Calculated properties

crystal, space group, case, method, result
trigonal Sn3Be3Se4Te2, No. 156, -, r²SCAN, density ρ 4.564 g/cm^3; mean NN distance 2.494 Å; lattice parameter a 3.861 Å; lattice constant c 26.89 Å; avg. NN distance at the Sn site (4 neighbors) 3.043 Å
hexagonal Cd2MgS3, No. 186, -, r²SCAN, "computed direct gap Eg,dir 2.146 eV"
orthorhombic BaAg2HfS4, No. 23, -, PET-OMat-S+D3(BJ) (machine-learned potential), cell volume per atom 24.4 A^3/atom
orthorhombic SrIrRh, No. 74, -, r²SCAN, formation energy per atom -0.31 eV atom⁻¹
hexagonal Cd2TaAlB8, No. 191, -, r2SCAN+SOC, cell volume per atom 10.1 A^3/atom
tetragonal ordered Mg0.5Zn0.5Te, No. 115, (001) plane strained biaxially by -0.75%, PBEsol, cell volume per atom 30.3 A^3/atom
rhombohedral Ta3C2, No. 166, -, LDA (VWN), average DOS within approximately ±0.2 eV of the Fermi level 0.302 states/eV per atom
tetragonal SrZn3Si, No. 107, -, r²SCAN, cell volume per atom 19.2 A^3/atom